1. Si(001)-2x1:H, reaction SiH2(g) + H* → SiH3* (insertion in a surface bond) at a surface Ge atom next to Ge, 2.36 nm² cell: r2SCAN+rVV10 (remark: not checked against measurements; a structure isn't fully relaxed) reaction energy (from the separated reactants to the product) -3.10 eV